DFT results

compound  symmetry  case  method  remark  result
Ba<sub>4</sub>Ta<sub>2</sub>O<sub>9</sub>  P321, no. 150  temperature: 300  Boltzmann equation in r2SCAN  -  average κ<sub>L</sub> (r2SCAN, 300 K) 1.5 W m-1 K-1; worst-direction phonon thermal conductivity k<sub>ph</sub> at 300 K (Boltzmann transport, r2SCAN) 1.45 W m-1 K-1; r2SCAN Boltzmann-transport lattice thermal conductivity anisotropy (highest/lowest direction) at 300 K 1.07; average frequency-normalised phonon linewidth at 300 K (Boltzmann transport, r2SCAN) 3.76 %; relative coherence contribution to the lattice thermal conductivity at 300 K (BTE, r2SCAN) 28.58 %
Ba<sub>2</sub>Sc<sub>2</sub>O<sub>5</sub>  Ima2, no. 46  temperature: 300  Boltzmann equation in r2SCAN  -  average κ<sub>L</sub> (r2SCAN, 300 K) 3.19 W m-1 K-1; worst-direction phonon thermal conductivity k<sub>ph</sub> at 300 K (Boltzmann transport, r2SCAN) 2.70 W m-1 K-1; r2SCAN Boltzmann-transport lattice thermal conductivity anisotropy (highest/lowest direction) at 300 K 1.42; average frequency-normalised phonon linewidth at 300 K (Boltzmann transport, r2SCAN) 3.41 %; relative coherence contribution to the lattice thermal conductivity at 300 K (BTE, r2SCAN) 14.38 %
NaMn<sub>2</sub>(PO<sub>4</sub>)(P<sub>2</sub>O<sub>7</sub>)  C2/c, no. 15  temperature: 300  Boltzmann equation in r2SCAN  without scattering by spins  average κ<sub>L</sub> (r2SCAN, 300 K) 1.56 W m-1 K-1; worst-direction phonon thermal conductivity k<sub>ph</sub> at 300 K (Boltzmann transport, r2SCAN) 0.81 W m-1 K-1; r2SCAN Boltzmann-transport lattice thermal conductivity anisotropy (highest/lowest direction) at 300 K 2.52
Zn4BeS5  I-4  temperature: 300  Boltzmann equation in r2SCAN  -  average κ<sub>L</sub> (r2SCAN, 300 K) 17.93 W m-1 K-1; worst-direction phonon thermal conductivity k<sub>ph</sub> at 300 K (Boltzmann transport, r2SCAN) 17.22 W m-1 K-1; r2SCAN Boltzmann-transport lattice thermal conductivity anisotropy (highest/lowest direction) at 300 K 1.06; average frequency-normalised phonon linewidth at 300 K (Boltzmann transport, r2SCAN) 0.91 %; relative coherence contribution to the lattice thermal conductivity at 300 K (BTE, r2SCAN) 0.62 %
Gd<sub>3</sub>GaO  Pnma, no. 62  temperature: 300  Boltzmann equation in r2SCAN  without scattering by electrons or spins; metallic, and in good metals electrons carry most of the heat; the lattice part leaves out scattering by electrons, so may be too high  average κ<sub>L</sub> (r2SCAN, 300 K) 2.15 W m-1 K-1; worst-direction phonon thermal conductivity k<sub>ph</sub> at 300 K (Boltzmann transport, r2SCAN) 1.97 W m-1 K-1; r2SCAN Boltzmann-transport lattice thermal conductivity anisotropy (highest/lowest direction) at 300 K 1.25
Li<sub>2</sub>Cd<sub>5</sub>O<sub>5</sub>  Amm2, no. 38  temperature: 300  Boltzmann equation in r2SCAN  without scattering by electrons; metallic, and in good metals electrons carry most of the heat; the lattice part leaves out scattering by electrons, so may be too high  average κ<sub>L</sub> (r2SCAN, 300 K) 3.29 W m-1 K-1; worst-direction phonon thermal conductivity k<sub>ph</sub> at 300 K (Boltzmann transport, r2SCAN) 1.55 W m-1 K-1; r2SCAN Boltzmann-transport lattice thermal conductivity anisotropy (highest/lowest direction) at 300 K 2.77
spinel CdIn2O4  Fd-3m  temperature: 300  Boltzmann equation in r2SCAN  -  average κ<sub>L</sub> (r2SCAN, 300 K) 16.56 W m-1 K-1; worst-direction phonon thermal conductivity k<sub>ph</sub> at 300 K (Boltzmann transport, r2SCAN) 16.56 W m-1 K-1; r2SCAN Boltzmann-transport lattice thermal conductivity anisotropy (highest/lowest direction) at 300 K 1.00; average frequency-normalised phonon linewidth at 300 K (Boltzmann transport, r2SCAN) 1.42 %; relative coherence contribution to the lattice thermal conductivity at 300 K (BTE, r2SCAN) 3.22 %
ZnBe<sub>3</sub>Te<sub>4</sub>  I-42m, no. 121  temperature: 300  Boltzmann equation in r2SCAN  -  average κ<sub>L</sub> (r2SCAN, 300 K) 21.62 W m-1 K-1; worst-direction phonon thermal conductivity k<sub>ph</sub> at 300 K (Boltzmann transport, r2SCAN) 20.23 W m-1 K-1; r2SCAN Boltzmann-transport lattice thermal conductivity anisotropy (highest/lowest direction) at 300 K 1.10; r2SCAN average phonon linewidth-to-frequency ratio at 300 K 0.5 %; relative coherence contribution to the lattice thermal conductivity at 300 K (BTE, r2SCAN) 0.35 %
SrPbTeO<sub>6</sub>  P312, no. 149  temperature: 300  Boltzmann equation in r2SCAN  -  average κ<sub>L</sub> (r2SCAN, 300 K) 5.23 W m-1 K-1; worst-direction phonon thermal conductivity k<sub>ph</sub> at 300 K (Boltzmann transport, r2SCAN) 3.46 W m-1 K-1; r2SCAN Boltzmann-transport lattice thermal conductivity anisotropy (highest/lowest direction) at 300 K 1.77; average frequency-normalised phonon linewidth at 300 K (Boltzmann transport, r2SCAN) 1.60 %; relative coherence contribution to the lattice thermal conductivity at 300 K (BTE, r2SCAN) 2.00 %
Mg3Ga2Se6  C2  temperature: 300  Boltzmann equation in r2SCAN  -  average κ<sub>L</sub> (r2SCAN, 300 K) 6.54 W m-1 K-1; worst-direction phonon thermal conductivity k<sub>ph</sub> at 300 K (Boltzmann transport, r2SCAN) 5.64 W m-1 K-1; r2SCAN Boltzmann-transport lattice thermal conductivity anisotropy (highest/lowest direction) at 300 K 1.35; r2SCAN average phonon linewidth-to-frequency ratio at 300 K 0.8 %; relative coherence contribution to the lattice thermal conductivity at 300 K (BTE, r2SCAN) 1.32 %
Cu<sub>4</sub>TiSe<sub>4</sub>  P-43m, no. 215  temperature: 300  Boltzmann equation in r2SCAN  -  average κ<sub>L</sub> (r2SCAN, 300 K) 3.37 W m-1 K-1; worst-direction phonon thermal conductivity k<sub>ph</sub> at 300 K (Boltzmann transport, r2SCAN) 3.37 W m-1 K-1; r2SCAN Boltzmann-transport lattice thermal conductivity anisotropy (highest/lowest direction) at 300 K 1.00; average frequency-normalised phonon linewidth at 300 K (Boltzmann transport, r2SCAN) 3.20 %; relative coherence contribution to the lattice thermal conductivity at 300 K (BTE, r2SCAN) 3.11 %
ZnAlON  P3m1, no. 156  temperature: 300  Boltzmann equation in r2SCAN  -  average κ<sub>L</sub> (r2SCAN, 300 K) 56.1 W m-1 K-1; worst-direction phonon thermal conductivity k<sub>ph</sub> at 300 K (Boltzmann transport, r2SCAN) 44.72 W m-1 K-1; r2SCAN Boltzmann-transport lattice thermal conductivity anisotropy (highest/lowest direction) at 300 K 1.38; average frequency-normalised phonon linewidth at 300 K (Boltzmann transport, r2SCAN) 0.55 %; relative coherence contribution to the lattice thermal conductivity at 300 K (BTE, r2SCAN) 0.12 %
Sn<sub>5</sub>Te<sub>6</sub>  C2/m, no. 12  temperature: 300  Boltzmann equation in r2SCAN  without scattering by electrons; metallic, and in good metals electrons carry most of the heat; the lattice part leaves out scattering by electrons, so may be too high  average κ<sub>L</sub> (r2SCAN, 300 K) 1.11 W m-1 K-1; worst-direction phonon thermal conductivity k<sub>ph</sub> at 300 K (Boltzmann transport, r2SCAN) 0.93 W m-1 K-1; r2SCAN Boltzmann-transport lattice thermal conductivity anisotropy (highest/lowest direction) at 300 K 1.49
Y3GaS2  C2/m  temperature: 300  Boltzmann equation in r2SCAN  without scattering by electrons; metallic, and in good metals electrons carry most of the heat; the lattice part leaves out scattering by electrons, so may be too high  average κ<sub>L</sub> (r2SCAN, 300 K) 7.9 W m-1 K-1; worst-direction phonon thermal conductivity k<sub>ph</sub> at 300 K (Boltzmann transport, r2SCAN) 6.81 W m-1 K-1; r2SCAN Boltzmann-transport lattice thermal conductivity anisotropy (highest/lowest direction) at 300 K 1.31
MgMnTe2  I-42d  temperature: 300  Boltzmann equation in r2SCAN  without scattering by spins  average κ<sub>L</sub> (r2SCAN, 300 K) 12.0 W m-1 K-1; worst-direction phonon thermal conductivity k<sub>ph</sub> at 300 K (Boltzmann transport, r2SCAN) 11.78 W m-1 K-1; r2SCAN Boltzmann-transport lattice thermal conductivity anisotropy (highest/lowest direction) at 300 K 1.03
kesterite Cu<sub>2</sub>BeSnS<sub>4</sub>  -  temperature: 300  Boltzmann equation in r2SCAN  -  average κ<sub>L</sub> (r2SCAN, 300 K) 6.7 W m-1 K-1; worst-direction phonon thermal conductivity k<sub>ph</sub> at 300 K (Boltzmann transport, r2SCAN) 6.65 W m-1 K-1; r2SCAN Boltzmann-transport lattice thermal conductivity anisotropy (highest/lowest direction) at 300 K 1.01; average frequency-normalised phonon linewidth at 300 K (Boltzmann transport, r2SCAN) 2.40 %; relative coherence contribution to the lattice thermal conductivity at 300 K (BTE, r2SCAN) 2.00 %